Computed values

According to r²SCAN, monoclinic Cu3Pd6Co in P21/m has a shortest Co–Pd bond length of 2.55 angstrom, a shortest Pd–Cu bond length of 2.56 angstrom and a dNN(Pd–Pd) of 2.69 angstrom.
According to r2SCAN+rVV10, Y8CTe3Se3 in R-3m has a shortest Y–C bond length of 2.50 angstrom, a shortest Y–Se bond length of 2.80 angstrom and a shortest Y–Te bond length of 3.07 angstrom.
At the r²SCAN level, tetragonal Rh2Ni2GeSi in P4mm shows a shortest Ni–Si bond length of 2.32 angstrom, a shortest Rh–Si bond length of 2.34 angstrom, a shortest Ni–Ge bond length of 2.38 angstrom and a shortest Rh–Ge bond length of 2.43 angstrom.
At the r2SCAN+rVV10 level, Cs2Rb2KCuSb2 in R-3m shows a shortest Cu–Sb bond length of 2.49 angstrom, a shortest Rb–Sb bond length of 3.63 angstrom, a shortest Cs–Cu bond length of 3.66 angstrom and a shortest Rb–K bond length of 3.85 angstrom.
At the r2SCAN+rVV10 level, tetragonal BiCuBaP in P4/nmm shows a shortest Cu–P bond length of 2.43 angstrom, a dNN(Bi–Bi) of 3.04 angstrom and a shortest Ba–Cu bond length of 3.32 angstrom.
At the r2SCAN+rVV10 level, orthorhombic C8H7N3S2 in P212121 shows a shortest H–N bond length of 1.01 angstrom, a shortest C–H bond length of 1.08 angstrom, a shortest C–N bond length of 1.35 angstrom, a dNN(C–C) of 1.37 angstrom and a shortest C–S bond length of 1.67 angstrom.
At the r²SCAN level, triclinic WCuO4 in P-1 shows a shortest W–O bond length of 1.75 angstrom and a shortest Cu–O bond length of 1.88 angstrom.
According to r²SCAN, FeCoRh6 in P4/mmm has a shortest Co–Rh bond length of 2.65 angstrom, a dNN(Rh–Rh) of 2.65 angstrom and a shortest Fe–Rh bond length of 2.66 angstrom.
At the r²SCAN level, tetragonal PdRhZr4 in P4/mmm shows a shortest Zr–Rh bond length of 2.85 angstrom and a shortest Zr–Pd bond length of 2.90 angstrom.
At the r²SCAN level, cubic VSr2H6 in Fm-3m shows a shortest V–H bond length of 1.82 angstrom and a shortest Sr–H bond length of 2.72 angstrom.
At the r2SCAN+rVV10 level, tetragonal OsK2O2Br4 in I4/mmm shows a shortest Os–O bond length of 1.73 angstrom, a shortest Os–Br bond length of 2.56 angstrom and a shortest K–Br bond length of 3.37 angstrom.
At the r²SCAN level, orthorhombic PtNb3C in Cmcm shows a shortest Nb–C bond length of 2.17 angstrom and a shortest Nb–Pt bond length of 2.75 angstrom.